Q: What does PET-OMat-S (machine-learned potential) give for Ni6CuAgIn4 (I4/mmm) (on the lattice of Ni6CuAgAl4)?
A: The G<sub>H</sub> is 61.02 GPa, the aggregate Young's modulus Y (VRH) is 171.2 GPa, the elastic stiffness coefficient c<sub>11</sub> is 435.4 GPa, the elastic stiffness coefficient c<sub>12</sub> is 170.5 GPa, the elastic stiffness coefficient c<sub>13</sub> is 285.9 GPa and the elastic stiffness coefficient c<sub>33</sub> is 296.7 GPa.

Task: estimate the SevenNet-0 (machine-learned potential) result for tetragonal PtIr (I4<sub>1</sub>/amd, no. 141).
Answer: G<sub>H</sub> 53.09 GPa, aggregate Young's modulus Y (VRH) 149.7 GPa, elastic stiffness coefficient c<sub>11</sub> 307.2 GPa, elastic stiffness coefficient c<sub>12</sub> 263.6 GPa, elastic stiffness coefficient c<sub>13</sub> 258.6 GPa and elastic stiffness coefficient c<sub>33</sub> 328.6 GPa

Task: estimate the PET-OMat-S (machine-learned potential) result for RhMgIn3 (Pm-3m).
Answer: G<sub>H</sub> 14.37 GPa, aggregate Young's modulus Y (VRH) 39.50 GPa, elastic stiffness coefficient c<sub>11</sub> 132.0 GPa, elastic stiffness coefficient c<sub>12</sub> 12.52 GPa, elastic stiffness coefficient c<sub>44</sub> 2.18 GPa and Poisson's ratio (Hill) 0.374

Q: What does PET-OMAD-S (machine-learned potential) give for Pt2Ga5 (R-3m)?
A: The G<sub>H</sub> is 17.00 GPa, the aggregate Young's modulus Y (VRH) is 48.14 GPa, the elastic stiffness coefficient c<sub>11</sub> is 97.78 GPa, the elastic stiffness coefficient c<sub>12</sub> is 84.20 GPa, the elastic stiffness coefficient c<sub>13</sub> is 78.61 GPa and the elastic stiffness coefficient c<sub>33</sub> is 222.0 GPa.

Task: estimate the EAM (force field) result for TiCuAl (Imma).
Answer: G<sub>H</sub> 29.94 GPa, aggregate Young's modulus Y (VRH) 80.95 GPa, Poisson's ratio (Hill) 0.352, longitudinal wave speed c<sub>L</sub> in a polycrystal 5.100 km/s, v<sub>t</sub> (polycrystal) 2.438 km/s and elastic Debye temperature θ<sub>D</sub> 329.5 K

Task: estimate the PET-OMat-S (machine-learned potential) result for orthorhombic Co<sub>6</sub>Pt<sub>5</sub>Mn (Cmmm, no. 65).
Answer: G<sub>H</sub> 133.7 GPa, aggregate Young's modulus Y (VRH) 319.5 GPa, Poisson's ratio (Hill) 0.195, longitudinal wave speed c<sub>L</sub> in a polycrystal 4.800 km/s, v<sub>t</sub> (polycrystal) 2.953 km/s and elastic Debye temperature θ<sub>D</sub> 418.1 K

Q: What does PBEsol give for double perovskite WCdBa<sub>2</sub>O<sub>6</sub>?
A: The G<sub>H</sub> is 56.95 GPa, the aggregate Young's modulus Y (VRH) is 149.6 GPa, the elastic stiffness coefficient c<sub>11</sub> is 218.9 GPa, the elastic stiffness coefficient c<sub>12</sub> is 90.82 GPa and the elastic stiffness coefficient c<sub>44</sub> is 52.65 GPa.

Task: estimate the PET-OMat-S (machine-learned potential) result for hexagonal Al<sub>3</sub>Co<sub>2</sub>W<sub>3</sub> (P-62m, no. 189).
Answer: G<sub>H</sub> 71.44 GPa, aggregate Young's modulus Y (VRH) 190.7 GPa, elastic stiffness coefficient c<sub>11</sub> 249.6 GPa, elastic stiffness coefficient c<sub>12</sub> 159.5 GPa, elastic stiffness coefficient c<sub>13</sub> 132.9 GPa and elastic stiffness coefficient c<sub>33</sub> 406.8 GPa

Q: What does rVV10 give for trigonal ScSb<sub>5</sub>Te<sub>9</sub> (P3m1, no. 156)?
A: The G<sub>H</sub> is 19.63 GPa, the aggregate Young's modulus Y (VRH) is 49.44 GPa, the elastic stiffness coefficient c<sub>11</sub> is 69.25 GPa, the elastic stiffness coefficient c<sub>12</sub> is 20.15 GPa and the elastic stiffness coefficient c<sub>13</sub> is 22.75 GPa.

Task: estimate the SevenNet-l3i5 (machine-learned potential) result for NdIrAs (I41md).
Answer: G<sub>H</sub> 19.94 GPa, aggregate Young's modulus Y (VRH) 56.60 GPa, elastic stiffness coefficient c<sub>11</sub> 122.8 GPa, elastic stiffness coefficient c<sub>12</sub> 104.2 GPa, elastic stiffness coefficient c<sub>13</sub> 107.7 GPa and elastic stiffness coefficient c<sub>33</sub> 206.3 GPa

Q: What does PBEsol give for trigonal Bi<sub>4</sub>Cu<sub>2</sub>Mg<sub>2</sub>Ba<sub>3</sub> (P-3m1, no. 164)?
A: The G<sub>H</sub> is 24.75 GPa, the aggregate Young's modulus Y (VRH) is 61.44 GPa, the elastic stiffness coefficient c<sub>11</sub> is 77.33 GPa, the elastic stiffness coefficient c<sub>12</sub> is 26.76 GPa, the elastic stiffness coefficient c<sub>13</sub> is 23.32 GPa and the elastic stiffness coefficient c<sub>33</sub> is 58.28 GPa.

Task: estimate the r2SCAN result for monoclinic CuIrS<sub>4</sub> (P2/m, no. 10).
Answer: G<sub>H</sub> 46.85 GPa, aggregate Young's modulus Y (VRH) 114.0 GPa, Poisson's ratio (Hill) 0.216, longitudinal wave speed c<sub>L</sub> in a polycrystal 4.654 km/s, v<sub>t</sub> (polycrystal) 2.800 km/s and elastic Debye temperature θ<sub>D</sub> 353.2 K

Task: estimate the MACE-MPA-0 (machine-learned potential) result for hexagonal Au<sub>2</sub>Ta (P6/mmm, no. 191).
Answer: G<sub>H</sub> 56.31 GPa, aggregate Young's modulus Y (VRH) 155.8 GPa, elastic stiffness coefficient c<sub>11</sub> 358.6 GPa, elastic stiffness coefficient c<sub>12</sub> 213.8 GPa, elastic stiffness coefficient c<sub>13</sub> 131.4 GPa and elastic stiffness coefficient c<sub>33</sub> 349.8 GPa

Task: estimate the SevenNet-l3i5 (machine-learned potential) result for orthorhombic AlCu<sub>3</sub>Pt (Imm2, no. 44).
Answer: G<sub>H</sub> 42.97 GPa, aggregate Young's modulus Y (VRH) 117.9 GPa, Poisson's ratio (Hill) 0.372, longitudinal wave speed c<sub>L</sub> in a polycrystal 4.488 km/s, v<sub>t</sub> (polycrystal) 2.025 km/s and elastic Debye temperature θ<sub>D</sub> 288.5 K

Task: estimate the r2SCAN result for tetragonal In<sub>8</sub>CuAuNi<sub>2</sub> (P422, no. 89) (remark: doubtful).
Answer: G<sub>H</sub> 12.49 GPa, aggregate Young's modulus Y (VRH) 35.70 GPa, elastic stiffness coefficient c<sub>44</sub> 2.30 GPa and Poisson's ratio (Hill) 0.429

Q: What does vdW-DF-C09 give for tetragonal CdBa<sub>2</sub>O<sub>3</sub> (I4/mmm, no. 139)?
A: The G<sub>H</sub> is 34.79 GPa, the aggregate Young's modulus Y (VRH) is 90.56 GPa, the elastic stiffness coefficient c<sub>11</sub> is 123.9 GPa, the elastic stiffness coefficient c<sub>12</sub> is 60.55 GPa and the elastic stiffness coefficient c<sub>13</sub> is 44.98 GPa.

Task: estimate the MACE-MPA-0 (machine-learned potential) result for cubic CsSnCl3 (Pm-3m).
Answer: G<sub>H</sub> 11.16 GPa, aggregate Young's modulus Y (VRH) 28.65 GPa, elastic stiffness coefficient c<sub>11</sub> 48.30 GPa, elastic stiffness coefficient c<sub>12</sub> 8.89 GPa, elastic stiffness coefficient c<sub>44</sub> 7.48 GPa and Poisson's ratio (Hill) 0.283

Task: estimate the PBEsol result for cubic ScRbCs<sub>2</sub>F<sub>6</sub> (Fm-3m, no. 225).
Answer: G<sub>H</sub> 12.72 GPa, aggregate Young's modulus Y (VRH) 33.94 GPa, elastic stiffness coefficient c<sub>11</sub> 73.36 GPa, elastic stiffness coefficient c<sub>12</sub> 14.54 GPa and elastic stiffness coefficient c<sub>44</sub> 6.68 GPa

Q: What does PET-OMat-S (machine-learned potential) give for monoclinic CoTiB<sub>2</sub> (P2<sub>1</sub>/c, no. 14)?
A: The G<sub>H</sub> is 144.0 GPa, the aggregate Young's modulus Y (VRH) is 353.5 GPa, the Poisson's ratio (Hill) is 0.227, the longitudinal wave speed c<sub>L</sub> in a polycrystal is 8.383 km/s, the v<sub>t</sub> (polycrystal) is 4.979 km/s and the elastic Debye temperature θ<sub>D</sub> is 784.0 K.

Task: estimate the PET-OMat-S (machine-learned potential) result for orthorhombic NiPtFe<sub>3</sub>Mn (Pmm2, no. 25).
Answer: G<sub>H</sub> 108.1 GPa, aggregate Young's modulus Y (VRH) 253.3 GPa, Poisson's ratio (Hill) 0.171, longitudinal wave speed c<sub>L</sub> in a polycrystal 4.909 km/s, v<sub>t</sub> (polycrystal) 3.092 km/s and elastic Debye temperature θ<sub>D</sub> 446.9 K

Q: What does EAM (force field) give for hexagonal PtPd<sub>5</sub> (P-62m, no. 189) (on the lattice of Pd5Ni)?
A: The G<sub>H</sub> is 64.21 GPa, the aggregate Young's modulus Y (VRH) is 176.9 GPa, the elastic stiffness coefficient c<sub>11</sub> is 357.1 GPa, the elastic stiffness coefficient c<sub>12</sub> is 219.0 GPa, the elastic stiffness coefficient c<sub>13</sub> is 171.3 GPa and the elastic stiffness coefficient c<sub>33</sub> is 343.3 GPa.

Task: estimate the PET-OMat-S (machine-learned potential) result for hexagonal Sc<sub>3</sub>As<sub>2</sub>S (P6<sub>3</sub>/mmc, no. 194).
Answer: G<sub>H</sub> 52.39 GPa, aggregate Young's modulus Y (VRH) 130.7 GPa, elastic stiffness coefficient c<sub>11</sub> 144.6 GPa, elastic stiffness coefficient c<sub>12</sub> 51.11 GPa, elastic stiffness coefficient c<sub>13</sub> 57.85 GPa and elastic stiffness coefficient c<sub>33</sub> 152.9 GPa

Q: What does PET-OMAD-S (machine-learned potential) give for NiAl (P213)?
A: The G<sub>H</sub> is 78.56 GPa, the aggregate Young's modulus Y (VRH) is 201.3 GPa, the elastic stiffness coefficient c<sub>11</sub> is 279.8 GPa, the elastic stiffness coefficient c<sub>12</sub> is 90.29 GPa, the elastic stiffness coefficient c<sub>44</sub> is 69.31 GPa and the Poisson's ratio (Hill) is 0.281.
In the lab, NiAl (B2, Pm-3m) shows a shear modulus of 71.5 GPa (298 K) and a Young's modulus of 188 GPa (polycrystal, 298 K, stoichiometric). In the lab, NiAl (CsCl type (B2), Pm-3m) shows a Poisson's ratio of 0.31.

Q: What does PET-OMat-S (machine-learned potential) give for tetragonal PdPtRhNb (P4mm, no. 99)?
A: The G<sub>H</sub> is 75.19 GPa, the aggregate Young's modulus Y (VRH) is 200.1 GPa, the elastic stiffness coefficient c<sub>11</sub> is 330.3 GPa, the elastic stiffness coefficient c<sub>12</sub> is 105.0 GPa, the elastic stiffness coefficient c<sub>13</sub> is 153.7 GPa and the elastic stiffness coefficient c<sub>33</sub> is 287.8 GPa.

Q: What does r2SCAN give for tetragonal Pb<sub>4</sub>Fe (P4/mcc, no. 124) (on the lattice of FeSn4) (remark: doubtful)?
A: The G<sub>H</sub> is 17.76 GPa, the aggregate Young's modulus Y (VRH) is 50.31 GPa, the elastic stiffness coefficient c<sub>11</sub> is 183.8 GPa, the elastic stiffness coefficient c<sub>12</sub> is 90.84 GPa, the elastic stiffness coefficient c<sub>13</sub> is 74.01 GPa and the elastic stiffness coefficient c<sub>33</sub> is 106.9 GPa.

Task: estimate the PET-MAD-S 1.6 (machine-learned potential) result for tetragonal B<sub>2</sub>PSb (I-42d, no. 122) (on the lattice of B2PAs).
Answer: G<sub>H</sub> 136.1 GPa, aggregate Young's modulus Y (VRH) 342.2 GPa, elastic stiffness coefficient c<sub>11</sub> 366.1 GPa, elastic stiffness coefficient c<sub>12</sub> 168.7 GPa, elastic stiffness coefficient c<sub>13</sub> 171.0 GPa and elastic stiffness coefficient c<sub>33</sub> 358.3 GPa

Task: estimate the PET-OMAD-S (machine-learned potential) result for HfV2C2 (C2/m) (C2/m order).
Answer: G<sub>H</sub> 111.6 GPa, aggregate Young's modulus Y (VRH) 282.9 GPa, highest Γ-point phonon frequency of the simulation cell 718.7 cm^-1, energy difference ΔE with respect to the Immm ordered configuration 120.7 meV/atom, Poisson's ratio (Hill) 0.267 and longitudinal wave speed c<sub>L</sub> in a polycrystal 6.352 km/s

Task: estimate the PET-OMat-S (machine-learned potential) result for tetragonal AlInNa<sub>2</sub>S<sub>4</sub> (I-4, no. 82) (on the lattice of Na2InAlSe4).
Answer: G<sub>H</sub> 13.81 GPa, aggregate Young's modulus Y (VRH) 32.76 GPa, elastic stiffness coefficient c<sub>11</sub> 37.75 GPa, elastic stiffness coefficient c<sub>12</sub> 3.80 GPa, elastic stiffness coefficient c<sub>13</sub> 12.70 GPa and elastic stiffness coefficient c<sub>33</sub> 23.44 GPa

Task: estimate the MACE-MPA-0 (machine-learned potential) result for NaCl-type ThS.
Answer: G<sub>H</sub> 44.62 GPa, aggregate Young's modulus Y (VRH) 118.5 GPa, elastic stiffness coefficient c<sub>11</sub> 264.9 GPa, elastic stiffness coefficient c<sub>12</sub> 38.98 GPa, elastic stiffness coefficient c<sub>44</sub> 21.16 GPa and Poisson's ratio (Hill) 0.327

Q: What does HSE03 give for Ti2GaAl3 (R-3m)?
A: The G<sub>H</sub> is 101.3 GPa, the aggregate Young's modulus Y (VRH) is 237.6 GPa, the elastic stiffness coefficient c<sub>11</sub> is 256.2 GPa, the elastic stiffness coefficient c<sub>12</sub> is 51.48 GPa, the elastic stiffness coefficient c<sub>13</sub> is 54.49 GPa and the elastic stiffness coefficient c<sub>33</sub> is 253.9 GPa.

Task: estimate the PET-OMAD-S (machine-learned potential) result for Ta4AuHgC2 (P-6m2).
Answer: G<sub>H</sub> 91.61 GPa, aggregate Young's modulus Y (VRH) 238.0 GPa, elastic stiffness coefficient c<sub>11</sub> 311.9 GPa, elastic stiffness coefficient c<sub>12</sub> 123.1 GPa, elastic stiffness coefficient c<sub>13</sub> 146.1 GPa and elastic stiffness coefficient c<sub>33</sub> 323.2 GPa

Q: What does PET-MAD-S 1.6 (machine-learned potential) give for rhombohedral Ga<sub>5</sub>N<sub>4</sub>P (R3m, no. 160)?
A: The G<sub>H</sub> is 79.89 GPa, the aggregate Young's modulus Y (VRH) is 204.2 GPa, the elastic stiffness coefficient c<sub>11</sub> is 265.3 GPa, the elastic stiffness coefficient c<sub>12</sub> is 97.09 GPa, the elastic stiffness coefficient c<sub>13</sub> is 81.59 GPa and the elastic stiffness coefficient c<sub>33</sub> is 331.5 GPa.